DFT results

CHGNet 0.3.0+D3(BJ) (machine-learned potential) predicts that HfZrO4 (HZO) (space group Pmmn) has a volume per atom of 11.2 Å3/atom.

PW91 gives P substituting for Se in MgZn2S2Se (space group P3m1) (under +1.5% of biaxial strain in the (0001) plane (on the ordered crystal's own axes), 1 in 4) (remark: doubtful: the moment doesn't fit the electron count, so bands are partly filled on this k-mesh) a total spin magnetic moment of the cell of 0.549 μ_B and a maximum local spin moment of 0.097 μ_B.

PBE+D3(BJ) predicts that Mg2Sn3O8(1 0 0) (space group C2/m) (14.8 Å slab) (remark: doubtful: it includes the strain energy of another functional's geometry) has a γ_surf of 0.86 J/m2.

r2SCAN+D3(BJ) gives Bi3SbSe3Te3 (space group Cm) a volume per atom of 31.5 Å3/atom.